Simulation summary

Formula  Space group  System  Method  Average nearest-neighbor distance ⟨d_NN⟩ [angstrom]  ⟨d_NN⟩ (Ag site, 8-fold coordination) [angstrom]
Ni₂AuAg  Fm3̄m, no. 225  on the lattice of Ni2AuSn  r2SCAN meta-GGA  2.658  2.658